Computed values

orthorhombic platinum silicide (PtSi) (Pnma), isolated [010] nanowire with a diameter of 0.86 nm, made, periodic Pt<sub>7</sub>Si<sub>7</sub> cell of 14 atoms, current parallel to the wire, at 300 K | RPBE on rescaled r²SCAN geometries (remark: not checked against measurements; partly reconstructed from the ideal cut) | ballistic quantum conductance at ΔE<sub>F</sub> = -0.2 eV 4.96 G₀ | ballistic quantum conductance at ΔE<sub>F</sub> = -0.1 eV 4.33 G₀ | ballistic quantum conductance at ΔE<sub>F</sub> = +0.1 eV 3.04 G₀ | ballistic quantum conductance at ΔE<sub>F</sub> = +0.2 eV 3.65 G₀
a shorted capacitor of tetragonal (P4mm) BaTiO3 (001) between NiO2-ended LaNiO3(001) electrodes, 17 cation planes thick, ending in BaO, cubic perovskite LaNiO3 strained to fit the film, abrupt single-domain model, at the interface that the polarization points toward | r²SCAN+rVV10 (remark: not checked against measurements) | d(outermost film cations–first electrode plane) 1.93 angstrom | buckling of the interfacial electrode plane 0.15 angstrom | net charge of the nearer electrode half by Bader partitioning, normalised to interface area -1.97 e/nm² | average Bader charge of the film's outermost O atoms -1.19 e | maximum height of the film's O atoms above its outermost cation plane -0.10 angstrom